First-principles data

Task: estimate the LAK on r²SCAN geometries result for an In atom (neighbours O at 2.10, 2.12, 2.13, 2.15, 2.33 and 2.51 Å; nearest metal Ga at 3.09 Å; 3.2 Å from the defect) at interstitial H (charge +1; as a hydroxyl; nearest metals Ga at 2.4 Å, In at 2.6 Å, In at 2.6 Å, In at 2.9 Å and Ga at 3.2 Å) in a-In–Ga–Zn–O with cation ratio In:Ga:Zn = 4:1:1 (remark: such values missed their lab check, which had only other elements; a learned potential made the glass).
Answer: quadrupole coupling C_Q of ¹¹⁵In -140 MHz and field-gradient asymmetry η 0.89